Formula  Method  Ideal work of separation [J/m²]  Shortest nearest-neighbor distance across the interface [angstrom]  Contact potential difference [eV]
Fe3C(011)/NiSb2(010) interface  r²SCAN+rVV10  2.38  2.48  -0.70